Simulation summary

Crystal, Case, Method, Remark, "Cleavage work within the IrAl film or substrate, leaving its interfacial layer attached [J m⁻²]"
coincidence interface of IrAl(110) with O-terminated α-quartz SiO2(0001), "matched at 10:6 surface cells, rotated by 0°, SiO2 strained by 1.4% and -0.6%", r²SCAN, not checked against measurements; an idealized interface; a lower structure may exist; the partner has distorted; the bare oxygen-rich face may have a lower form, 3.75